r²SCAN+SOC predicts that the Cu-Zn compound Cu13Zn3 in P-6m2 has an electronic density of states near the Fermi level (within about 0.4 eV) of 0.273 states/eV per atom.